DFT results

tetragonal PbS<sub>2</sub> (lead disulfide) (#140) by PBEsol -> volume 22.9 Å³/atom